Compound	Space group	Method	Remark	Result
TaRh2Pt6	P4_2/mnm	DFT (r2SCAN)	-	plasma frequency 4.87 eV; rms Fermi velocity 3.83 ×10⁵ m/s; resistivity times mean free path 9.16 ×10⁻¹⁶ Ω m²; lowest plasma frequency 4.72 eV; highest plasma frequency 4.95 eV; resistivity times mean free path along best axis 8.71 ×10⁻¹⁶ Ω m²
Y5SbAs4	I4/m	r²SCAN+rVV10	metallic, and in good metals electrons carry most of the heat	bulk over shear modulus 1.48; longitudinal sound speed 5.16 km/s; transverse sound speed 3.08 km/s; mean sound speed 3.41 km/s; Debye temperature 345 K; minimum lattice thermal conductivity 0.73 W/(m K)
Cs3SrCu2(SCN)7	I-42m	hybrid DFT (HSE06)	-	calculated least direct gap 4.42 eV; calculated band gap with spin-orbit coupling 4.40 eV
C9H4Br3N	P2_1/c	hybrid DFT (HSE06)	-	calculated band gap 3.61 eV
Ti3CrIr12	P4/mmm	DFT (r2SCAN)	-	sizes of spin moments (with spin-orbit coupling, Cr) 2.03 μB
SnGeMoO6	P42nm	r²SCAN shifted to the HSE06 gap	-	refractive index at long wavelengths 2.20; electronic permittivity 4.84; refractive index at 589 nm 2.64; birefringence at long wavelengths 0.161; birefringence at 589 nm 0.543; onset of direct absorption at 1 per μm 1.99 eV
Sr3Au4Zn4	Immm	DFT (r2SCAN)	-	mean Bader charge (Sr) 1.43 e; mean Bader charge (Au) -1.17 e; mean Bader charge (Zn) 0.10 e
Y3Rh7Si4	C2/m	DFT (r2SCAN)	-	resistivity times mean free path along worst axis 47.3 ×10⁻¹⁶ Ω m²